1. In$_2$PbRb$_2$Sn [P4mm, tetragonal]: r2SCAN+D3(BJ) (remark: doubtful) density of states within about 0.2 eV of the Fermi level 0.184 states/eV per atom
2. Cl$_6$CoNi [P$\bar{3}$1m, trigonal], uniaxially strained by +2% along [0001]: DFT (LDA) (remark: doubtful: the average over energy may be far from the value at the Fermi level itself, and can even change the other way) density of states within about 0.2 eV of the Fermi level 0.524 states/eV per atom
3. In4GeS3 [I4/mmm]: DFT-PBEsol density of states within about 0.2 eV of the Fermi level 0.261 states/eV per atom
4. PdW [P4/nmm, tetragonal]: MS-PBEl density of states within about 0.2 eV of the Fermi level 1.058 states/eV per atom, mean Fermi velocity 2.597 10⁵ m/s
5. Mo$_3$Ti [Immm, orthorhombic]: AM05 density of states within about 0.2 eV of the Fermi level 0.666 states/eV per atom, mean Fermi velocity 5.084 10⁵ m/s
6. Co3In2B2 [Cmmm]: DFT (LDA) density of states within about 0.2 eV of the Fermi level 0.648 states/eV per atom, largest spin moment on one atom 0.000 μB
7. CCoLa$_2$Mg [P4/mmm, tetragonal]: DFT-PBEsol density of states within about 0.2 eV of the Fermi level 0.713 states/eV per atom, shear modulus (Hill average) 32.09 GPa, Young's modulus (Hill average) 85.00 GPa, elastic constant C11 148.3 GPa, elastic constant C12 27.30 GPa, elastic constant C13 38.30 GPa
8. AlCu$_2$Rh [Pmm2, orthorhombic], (001)-plane biaxial strain: -1%: DFT (r2SCAN) density of states within about 0.2 eV of the Fermi level 0.383 states/eV per atom, energy relative to the unstrained cell 2.391 meV/atom, mean in-plane stress, positive in tension -2.962 GPa